DFT results

We ran r2SCAN on CaMg3Si4O12 (C2) and found that its frequency of the most intense IR-active phonon is 902 cm⁻¹, its band strength A of the most intense IR absorption is 2037 km/mol, its total infrared intensity is 13818 km/mol and its highest polar longitudinal optical phonon frequency is 1125 cm⁻¹.
When TiNb(PO$_{4}$)$_{3}$ (#161) is calculated with r2SCAN, the frequency of the most intense IR-active phonon is 921 cm⁻¹, the band strength A of the most intense IR absorption is 5870 km/mol, the total infrared intensity is 30740 km/mol and the highest polar longitudinal optical phonon frequency is 1266 cm⁻¹.
When FeAlTiO5 (Cmc21) is calculated with r2SCAN+U and HSE06, the frequency of the most intense IR-active phonon is 493 cm⁻¹, the band strength A of the most intense IR absorption is 2761 km/mol, the total infrared intensity is 9239 km/mol and the highest polar longitudinal optical phonon frequency is 894 cm⁻¹.
We ran r2SCAN+U+rVV10 and HSE06 on MoF4 (P1) and found that its frequency of the most intense IR-active phonon is 425 cm⁻¹, its band strength A of the most intense IR absorption is 403 km/mol, its total infrared intensity is 1682 km/mol and its highest polar longitudinal optical phonon frequency is 720 cm⁻¹.
We ran r2SCAN on MgScGaS$_{4}$ (#62) and found that its frequency of the most intense IR-active phonon is 245 cm⁻¹, its band strength A of the most intense IR absorption is 721 km/mol, its total infrared intensity is 3708 km/mol and its highest polar longitudinal optical phonon frequency is 433 cm⁻¹.
We ran r2SCAN on LiAlSi$_{2}$O$_{6}$·H$_{2}$O (#1) and found that its frequency of the most intense IR-active phonon is 1104 cm⁻¹, its band strength A of the most intense IR absorption is 899 km/mol, its total infrared intensity is 8742 km/mol and its highest polar longitudinal optical phonon frequency is 3758 cm⁻¹.
We ran r2SCAN on LiBeN$_{2}$H$_{5}$F$_{4}$ (#33) and found that its frequency of the most intense IR-active phonon is 3247 cm⁻¹, its band strength A of the most intense IR absorption is 555 km/mol, its total infrared intensity is 5988 km/mol and its highest polar longitudinal optical phonon frequency is 3510 cm⁻¹.
We ran r2SCAN on CaCu$_{2}$F$_{8}$ (#97) and found that its frequency of the most intense IR-active phonon is 660 cm⁻¹, its band strength A of the most intense IR absorption is 552 km/mol, its total infrared intensity is 2060 km/mol and its highest polar longitudinal optical phonon frequency is 709 cm⁻¹.